DFT results

Crystal  Symmetry  System  Theory  Remark  Pair interaction energy (negative = attractive) [eV]
Tl6SeI5  Imm2, #44  two widely spaced dopants  LDA  doubtful: it includes the strain energy of another functional's geometry  -0.137
Ge3Si8P  P1, #1  intermediate pair configuration  GFN1-xTB (tight binding)  doubtful: the cells may differ in a second way, such as a distortion that only some of them made, so their differences needn't come from the stated change  -0.107